CsCuO2 (Cmcm) | DFT-HSE06 | theoretical band gap: 3.0 eV
BiCuK₂ (Cmcm, No. 63) | r²SCAN+D4 | theoretical band gap: 1.2 eV
Rh₉TiZr₂ (P3̄m1, No. 164) | PET-OMAD-S (machine-learned potential) | elastic constant C44: 97.50 GPa | Poisson's ratio (Hill average): 0.283 | longitudinal speed of sound in a polycrystal: 5.764 km/s | transverse speed of sound in a polycrystal: 3.172 km/s | elastic Debye temperature: 431.9 K
ordered HgS₀.₄Se₀.₆ (R3m, No. 160) | DFT-HSE06 | theoretical band gap: 0.0 eV